Computed values

PBEsol+DMFT run on A15 V3Ga finished: largest local d moment surviving at long times in the paramagnet = 0.440 Bohr magnetons, max. instantaneous d moment = 1.920 Bohr magnetons, mass enhancement m*/m = 1.404
r2SCAN meta-GGA run on Fe3 W1 [Cmcm, no. 63] finished: magnetic moment per atom = 1.51 μB per atom
HSE06 hybrid DFT run on Au2 Mn1 Rh1 S4 [P2, no. 3], (1+1) SL (remark: doubtful: the cell isn't fully relaxed) finished: computed band gap = 0.00 eV
MVS run on Co8NiPd [Pmmm], 1 + 1 superlattice finished: magnetic moment per atom = 1.56 μB per atom